When Cu2ZnSnS4 (Pmn21) is calculated with r2SCAN50, the computed gap between the highest occupied and lowest unoccupied levels is 3.960 eV.